Simulation summary

elementary step SiCl3N(C(CH3)(NCH3))(CH3)* → SiCl3* + Me-amd* on Ni/Si-terminated NiSi(010), axis setting b < a < c, Me-amd: N,N'-dimethylacetamidinate
functional: harmonic transition-state theory on r²SCAN+rVV10//rev-vdW-DF2
remark: the same calculation in rev-vdW-DF2 missed its lab check on barriers; a lower, chelated state may have been missed; the saddle is mainly another motion than the bond's breaking
lg(k_fwd/s⁻¹) at 200 °C: -0.3
lg(k_fwd/s⁻¹) at 300 °C: 2.0
lg(k_fwd/s⁻¹) at 400 °C: 3.6

the reaction OH* → H* + O* on Si-terminated tetragonal WSi2(112) precovered with 14.5 O per nm², 1.24 nm² cell
functional: harmonic transition-state theory on r²SCAN+rVV10//rev-vdW-DF2
remark: the same calculation in rev-vdW-DF2 missed its lab check on clean surfaces' barriers; the surface itself rearranges; the layer rearranges into a higher form than its reference, and a lower one may exist; the layer has a lower arrangement that the search missed; the layer rearranges into a lower form than its reference; may include a further rebuilding of the surface
lg(k_fwd/s⁻¹) at 200 °C: -7.5
lg(k_fwd/s⁻¹) at 300 °C: -4.0
lg(k_fwd/s⁻¹) at 400 °C: -1.5